Computed values

Within HSE, V_C near the interface of 4H-SiC with SiO₂ on both polar c-plane faces (interface 2: SiO₂ on the (0001̄) C-polar face of 4H-SiC, site 0.6 Å into the 4H-SiC, 4 Si neighbours) (remark: one site in one model) is found to have a total spin magnetisation in charge state -1 of 1 μB, a shortest distance between Si atoms on opposite sides of the vacancy, charge state -1 of 2.39 Å and a maximum on-site spin moment from Hirshfeld partitioning, on Si, charge state -1 of 0.24 μB.
gaseous WH2Cl4 (name: tetrachlorodihydridotungsten) was studied in r²SCAN-D4//ωB97X-D3(BJ) (remark: not checked against measurements), where its vertical IP equals 9.84 eV, its adiabatic IP (cation undergoes rearrangement) equals 7.62 eV, its EA (vertical) equals 2.81 eV, its EA_ad equals 3.17 eV and its VDE (anion) equals 3.43 eV.
layered hexagonal phase of GaN with a lutetium cation fraction of 25%, constrained to stay flat (0 GPa, Ga₃₆Lu₁₂N₄₈ quasirandom supercell, single configuration) was studied in DFT-LDA (remark: not checked against measurements), where its relative energy (wurtzite phase = 0) equals 283.4 meV per formula unit.
Within transition-state theory on rev-vdW-DF2//r²SCAN+rVV10, dicarbonyl(cyclopentadienyl)cobalt adsorbed on a full inhibitor layer of butanethiol (bound by BuSH → C4H9S* + ½ H2; 5.7 per nm²) on bare ruthenium(0001) (at a gas pressure of 10 Pa, in a 1.57 nm² simulation cell) (remark: not checked against measurements; with estimated vibrations) is found to have a log10 θeq of the intact molecule at 250 °C, neglecting reactions of -10.9.
Within r²SCAN+rVV10, the reaction O-H* + Ru(EtCp)2 → O-Ru(EtCp)* + EtCpH (Ru(EtCp)2 = bis(ethylcyclopentadienyl)ruthenium) at a full inhibitor layer of butanethiol (bound by BuSH + OH* → C4H9S* + H2O; 3.0 per nm²), less one molecule per cell, on hydroxylated (1̄11) surface of monoclinic ZrO₂, with 4.5 bridging OH groups per nm² (cell footprint 1.33 nm²) (remark: not checked against measurements; from a constrained structure, not a true saddle) is found to have a ΔETS (vs. separated reactants) of 1.54 eV, a surface reaction barrier starting from the adsorbed state of 2.61 eV and a shift of the transition-state energy by the inhibitor, inhibited less uninhibited surface, each at its best site of 0.76 eV.
The reaction MoCl4* + H2 → MoHCl3* + HCl on amorphous SiO₂ with 4.1 OH per nm², carrying the product of O-H* + MoCl₅ → O-MoCl₄* + HCl (cell footprint 1.45 nm²) was studied in HSE06-D3(BJ)//r²SCAN+rVV10 (remark: not checked against measurements; one patch of a glass that a learned potential made; the precursor's own reaction is doubtful; the slab has a lower form), where its reaction energy from the separated reactants to the separated products equals 0.80 eV.
Within HSE, Mg on a lattice site in cubic diamond (carbon) (spin-3/2 center with charge +1 and near-Td symmetry) (remark: such values missed their lab check; not corrected for spin contamination; values under 150 MHz may be the supercell's) is found to have a spin-spin contribution to the zero-field splitting D of 0.00 MHz and a magnitude of the spin-spin contribution to the fine-structure parameter E of 0.00 MHz.
Within ωB97M-V//ωB97X-D3(BJ), the gas-phase dissociation BMe2Cl⁺ → BMe2 + Cl⁺ (remark: not checked against measurements) is found to have a dissociation energy at 0 K of 8.14 eV.
Within r²SCAN-D4//ωB97X-D3(BJ), the gas-phase ion-pair formation e⁻ + AlCpH → AlH⁺ + Cp⁻ + e⁻ (remark: not checked against measurements) is found to have a thermochemical threshold Eth(0 K) of 8.71 eV.
Within r²SCAN+rVV10 + harmonic transition-state theory on rescaled r²SCAN geometries and vibrations, interstitial F diffusion in AlIr (Pm3̄m) (p(F₂) = 1 bar, dilute-solution approximation, compound formation neglected) (remark: not checked against measurements; the real crystal is probably full of vacancies, unlike this ideal one) is found to have a base-10 logarithm of the permeability in atoms per meter per second at 100 °C of -14.6, a base-10 logarithm of the permeability in atoms per meter per second at 400 °C of 0.0 and a base-10 logarithm of the permeability in atoms per meter per second at 800 °C of 6.8.
Within optB88-vdW//rev-vdW-DF2, the decomposition of Al(N(CH₃)₂)2F* to Al(N(CH₃)₂)F* and N(CH₃)₂* on the Al/Co-terminated (110) surface of CoAl (remark: this method puts whole depositions too far uphill) is found to have a ΔEr (each adsorbed species calculated separately) of 0.25 eV.
the reaction cyclo[CH(O)CHCH2CH2CHCH]* → chd* + O* on Rh(211) (chd: 1,3-cyclohexadiene) was studied in r²SCAN+rVV10//rev-vdW-DF2 (remark: the same calculation in rev-vdW-DF2 missed its lab check; the slab's lower magnetic state isn't used), where its Ea from the adsorbed reactant equals 0.41 eV.
Within ωB97X-D3(BJ), gaseous MoCl(OH) (name: chloro(hydroxo)molybdenum) is found to have a Mo partial atomic charge (Hirshfeld) of 0.50 e, a Cl partial atomic charge (Hirshfeld) of -0.29 e, a net Hirshfeld charge of the hydroxide ligand of -0.22 e, a spin population (Hirshfeld) of the molybdenum atom of 3.76, a spin population (Hirshfeld) of the chlorine atom of 0.13 and an unpaired spin population on the hydroxyl ligand from Hirshfeld analysis of 0.11.
Within HSE06+rVV10 on r²SCAN+rVV10 geometries, one Cd atom on free-standing monolayer 1H-WSe2 with one Se vacancy in the upper face (remark: the same calculation in r2SCAN+rVV10 missed its lab check) is found to have a maximum binding energy over all sites, relative to the free atom (positive = bound) of 0.67 eV, a transition-state energy for penetration relative to the free atom of 4.73 eV, an energy at the global minimum site vs. adatom on the pristine sheet of -0.42 eV and a transition-state energy of through-layer migration, adatom on the pristine layer as reference of 4.97 eV.
P42/nmc tetragonal HfO₂, Sc on 12.5% of cation sites, compensating O vacancies on 3.12% of O sites (εxx = εyy = -2% referred to the polar phase's (111) plane, this phase's own lowest-energy orientation, one SQS realization, Hf₂₈Sc₄O₆₂) was studied in r²SCAN+rVV10 (remark: the tetragonal cell is distorted, and is tetragonal only on average), where its Sc effective coordination number equals 5.8, its mean bond length around Sc equals 2.118 Å, its Hf effective coordination number equals 6.8, its mean bond length around Hf equals 2.135 Å, its O effective coordination number equals 3.5 and its mean bond length around O equals 2.135 Å.
the gas-phase reaction [Zr(NCO)4]2 → 2 Zr(NCO)4 was studied in a collision-limit estimate on r²SCAN-D4//PBE0-D3(BJ) (remark: not checked against measurements), where its log10 of the upper-bound first-order rate constant (s⁻¹) in the high-pressure limit at 200 °C equals 8.4, its log10 of the upper-bound first-order rate constant (s⁻¹) in the high-pressure limit at 300 °C equals 10.2 and its log10 of the upper-bound first-order rate constant (s⁻¹) in the high-pressure limit at 400 °C equals 11.4.